When Cs2PbO2 [P-1] is calculated with r²SCAN+rVV10, the calculated density is 6.07 g/cc, the decomposition energy (negative if stable) is -15 meV/atom and the cohesive energy is 3.50 eV/atom.
We ran r²SCAN+rVV10 on Cd$_{3}$BeS$_{4}$ [I$\bar{4}$2m, #121] and found that its calculated density is 4.52 g/cc, its decomposition energy (negative if stable) is 26 meV/atom and its cohesive energy is 3.38 eV/atom.
When HfNi2Si3 [I4/mmm] is calculated with r²SCAN, the calculated density is 7.65 g/cc, the decomposition energy (negative if stable) is -4 meV/atom, the cohesive energy is 5.61 eV/atom and the density of states at the Fermi energy is 0.30 per eV per atom.
We ran r²SCAN on LaGeSbO$_{6}$ [P312, #149] and found that its calculated density is 5.97 g/cc, its decomposition energy (negative if stable) is -37 meV/atom and its cohesive energy is 5.41 eV/atom.